First-principles data

Sr2RuS4 (I4/mmm), at 4 GPa / hybrid DFT (HSE06) / calculated band gap 0.00 eV
CsPdO6Cl (P312, #149) / MS2 / calculated band gap 2.22 eV
Ni3CuInBi (P3m1, #156) / hybrid DFT (HSE06) / calculated band gap 0.00 eV
ordered Ga1.5Al0.5NAs (Pm, #6), (001)-plane biaxial strain: -1% / hybrid DFT (HSE06) / calculated band gap 0.00 eV